Simulation summary

Mg₇Y (P31m) was studied in a learned potential, on a structure that the potential relaxed and DFT didn't, where its volume by a learned potential, on a structure that it relaxed and DFT didn't equals 24.18 Å³ per atom, its formation energy by a learned potential, on a structure that it relaxed and DFT didn't equals 0.006 eV per atom and its energy above rivals by a learned potential, on a structure that it relaxed and DFT didn't equals 50 meV per atom. Ti3Mo4PtB8 (Pmmm) was studied in a learned potential, on a structure that the potential relaxed and DFT didn't, where its volume by a learned potential, on a structure that it relaxed and DFT didn't equals 10.17 Å³ per atom, its formation energy by a learned potential, on a structure that it relaxed and DFT didn't equals -0.731 eV per atom and its energy above rivals by a learned potential, on a structure that it relaxed and DFT didn't equals 34 meV per atom. Ni₄Ta₃B₄ (Immm) was studied in a learned potential, on a structure that the potential relaxed and DFT didn't, where its volume by a learned potential, on a structure that it relaxed and DFT didn't equals 10.40 Å³ per atom, its formation energy by a learned potential, on a structure that it relaxed and DFT didn't equals -0.480 eV per atom and its energy above rivals by a learned potential, on a structure that it relaxed and DFT didn't equals 114 meV per atom. Within a learned potential, on a structure that the potential relaxed and DFT didn't, WTeO₆ (R3̄) is found to have a volume by a learned potential, on a structure that it relaxed and DFT didn't of 11.77 Å³ per atom, a formation energy by a learned potential, on a structure that it relaxed and DFT didn't of -1.563 eV per atom and an energy above rivals by a learned potential, on a structure that it relaxed and DFT didn't of 41 meV per atom. Within a learned potential, on a structure that the potential relaxed and DFT didn't, divanadium nitride (I4₁/amd) is found to have a volume by a learned potential, on a structure that it relaxed and DFT didn't of 10.71 Å³ per atom, a formation energy by a learned potential, on a structure that it relaxed and DFT didn't of -0.883 eV per atom and an energy above rivals by a learned potential, on a structure that it relaxed and DFT didn't of 111 meV per atom. In the lab, V2N (P-31m) shows a formation enthalpy of -264.5 kJ/mol (298 K). Nb₄ScSi₃ (I4/mcm) was studied in a learned potential, on a structure that the potential relaxed and DFT didn't, where its volume by a learned potential, on a structure that it relaxed and DFT didn't equals 16.19 Å³ per atom, its formation energy by a learned potential, on a structure that it relaxed and DFT didn't equals -0.671 eV per atom and its energy above rivals by a learned potential, on a structure that it relaxed and DFT didn't equals 60 meV per atom. KZr2Nb2Ge2O (P4/nmm) was studied in a learned potential, on a structure that the potential relaxed and DFT didn't, where its volume by a learned potential, on a structure that it relaxed and DFT didn't equals 18.64 Å³ per atom, its formation energy by a learned potential, on a structure that it relaxed and DFT didn't equals -1.104 eV per atom and its energy above rivals by a learned potential, on a structure that it relaxed and DFT didn't equals 120 meV per atom. SnAl₂BeN₄ (I4̄) was studied in a learned potential, on a structure that the potential relaxed and DFT didn't, where its volume by a learned potential, on a structure that it relaxed and DFT didn't equals 10.68 Å³ per atom, its formation energy by a learned potential, on a structure that it relaxed and DFT didn't equals -1.005 eV per atom and its energy above rivals by a learned potential, on a structure that it relaxed and DFT didn't equals 73 meV per atom.